Simulation summary

Crystal; System; Functional; Remark; Energy shift of the bands in cation layer 7 upon defect formation (EF set to zero) [eV]; Energy shift of the bands in cation layer 8 upon defect formation (EF set to zero) [eV]
MFM capacitor at V = 0 (film: Pca21 Hf₀.₅Zr₀.₅O₂ (001), both electrodes: W (110)); 8 cation planes thick, ordered alloy, bcc W strained to fit the film, abrupt single-domain model, polarization counted from cubic fluorite, polarized from bottom to top, with one added O atom in the bottom electrode, one per 79 Å², neutral cell, planes counted from the interface that the polarization points away from; r2SCAN+rVV10; "not checked against measurements; the added atom left the layer that it was put in"; 0.01; 0.01